{"compound": "MnCo4Ga5", "space_group": "P4/mmm", "system": "(110) surface, 7.9 Å film", "method": "DFT-HSE06", "remark": "doubtful", "work function [eV]": 4.30}
{"compound": "chalcopyrite ZnGeP2", "space_group": "I-42d", "system": "Re substituting for Ge, 1 in 8", "method": "r²SCAN0", "remark": "doubtful", "calculated widest gap near the Fermi level [eV]": 1.423, "expt.": "undoped ZnGeP2 (chalcopyrite, I-42d): band gap = 2.1 eV"}
{"compound": "stannite Cu2CdSnSe4", "space_group": "I-42m", "system": "Mn substituting for Cu, 1 in 10", "method": "DFT-PBEsol", "remark": "doubtful: the moment doesn't fit the electron count, so bands are partly filled on this k-mesh", "net spin moment of the cell [μB]": 4.37, "largest spin moment on one atom [μB]": 3.997}
{"compound": "HfFe6Zn6", "space_group": "C2/m", "system": "neutral Fe vacancy (V_Fe) (site 2 of 2), periodic cell with 26 atoms", "method": "DFT-HSE06", "density of states within about 0.4 eV of the Fermi level [states/eV per atom]": 0.374, "spin polarisation near the Fermi level [%]": -8.29, "net spin moment of the cell [μB]": 28.8, "largest spin moment on one atom [μB]": 3.105}
{"compound": "cubic SnO2", "space_group": "Pa-3", "system": "Be-for-Sn substitution (Be_Sn), 1-in-16 replacement", "method": "DFT-HSE06", "calculated gap between filled and empty levels [eV]": 1.737, "net spin moment of the cell [μB]": 2, "largest spin moment on one atom [μB]": 0.800}
{"compound": "CoAl2TeO8", "space_group": "Cmmm", "method": "DFT-PBEsol", "longitudinal speed of sound in a polycrystal [km/s]": 8.434, "transverse speed of sound in a polycrystal [km/s]": 4.825, "elastic Debye temperature [K]": 754.0}
{"compound": "lacunar spinel V4AlS8", "space_group": "F-43m", "system": "O-for-S substitution (O_S) (3-fold site), 12.5% O doping", "method": "DFT (LDA)", "density of states within about 0.4 eV of the Fermi level [states/eV per atom]": 0.704, "spin polarisation near the Fermi level [%]": 4.04, "net spin moment of the cell [μB]": 0.981, "largest spin moment on one atom [μB]": 0.322}
{"compound": "Hf2Ti2CN3", "space_group": "P4/mmm", "method": "AM05", "density of states within about 0.4 eV of the Fermi level [states/eV per atom]": 0.360}